According to r²SCAN, the Si_C-H_i associate in 4H-silicon carbide [P6_3mc] (k-type C site, M = 0 μB (q = +1), M = 1 μB (q = 0), metastable structure at q = 0) (remark: one charge is never the lowest (negative U); such values missed their lab check) has an E_rel (q = +1, from the q = 0 geometry) of 0.68 eV, a Huang–Rhys factor for lattice relaxation after the charge-state change 0 → +1, evaluated in charge state +1 of 7.6, an effective phonon frequency ħΩ for charge state +1 in the +1/0 configuration coordinate diagram of 86 meV, an E_rel (q = 0, from the q = +1 geometry) of 0.51 eV, a Huang–Rhys factor for lattice relaxation after the charge-state change +1 → 0, evaluated in charge state 0 of 7.3 and an effective phonon frequency ħΩ for charge state 0 in the +1/0 configuration coordinate diagram of 63 meV.
According to DD-r²SCAN, As_O in α-aluminum oxide [R-3c] (total magnetization (μB): 0 for q = +1, 1 for q = 0) (remark: a lower electronic state was found; such values missed their lab check) has an E_rel (q = +1, from the q = 0 geometry) of 1.82 eV and an E_rel (q = 0, from the q = +1 geometry) of 2.74 eV.
According to DD-r²SCAN, W_i in monoclinic hafnia [P2_1/c] (total magnetization (μB): 0 for q = +4, 1 for q = +3) (remark: the spin is unsure; a lower electronic state was found; an unsure charge correction; such values missed their lab check) has an E_rel (q = +4, from the q = +3 geometry) of 1.02 eV, a Huang–Rhys factor for lattice relaxation after the charge-state change +3 → +4, evaluated in charge state +4 of 25, an effective phonon frequency ħΩ for charge state +4 in the +4/+3 configuration coordinate diagram of 34 meV, an E_rel (q = +3, from the q = +4 geometry) of 1.01 eV, a Huang–Rhys factor for lattice relaxation after the charge-state change +4 → +3, evaluated in charge state +3 of 26 and an effective phonon frequency ħΩ for charge state +3 in the +4/+3 configuration coordinate diagram of 32 meV.
At the r²SCAN level, the Au_Si-Li_i associate in diamond cubic silicon (total magnetization (μB): 2 for q = 0, 1 for q = -1) (remark: the spin is unsure; such values missed their lab check) shows an E_rel (q = 0, from the q = -1 geometry) of 0.08 eV, a Huang–Rhys factor for lattice relaxation after the charge-state change -1 → 0, evaluated in charge state 0 of 3.8, an effective phonon frequency ħΩ for charge state 0 in the 0/-1 configuration coordinate diagram of 20 meV, an E_rel (q = -1, from the q = 0 geometry) of 0.06 eV, a Huang–Rhys factor for lattice relaxation after the charge-state change 0 → -1, evaluated in charge state -1 of 3.3 and an effective phonon frequency ħΩ for charge state -1 in the 0/-1 configuration coordinate diagram of 19 meV.